Simulation summary

The O_N–Zr_Al complex in wurtzite aluminium nitride (charge -1, spin 1/2, about Cs symmetry, nucleus: Al with 4 N at 1.87 to 1.89 Å, 2.95 Å from the atom with the most spin, mean of 2 alike) was studied in PBEsol on HSE06 geometries (remark: the sign means little, as η is near 1), where its ²⁷Al nuclear quadrupole coupling constant (NQCC) equals 2.43 MHz. Within DFT-HSE06, interstitial Ta in alpha-Al2O3 [R-3c] (charge +1, spin 1, about S6 symmetry, nucleus: Al with 6 O at 1.83 to 1.98 Å, 3.69 Å from the atom with the most spin, mean of 6 alike) (remark: the sign means little, as η is near 1) is found to have a ²⁷Al nuclear quadrupole coupling constant (NQCC) of 3.21 MHz and a nuclear quadrupole coupling asymmetry η of 0.96.